Calculated properties

Al2P2SeS5 in Cm
functional: HSE06+D3(BJ)
energy of mixing from AlPSe3 and AlPS3 in the C2/m structure: 17.68 meV/atom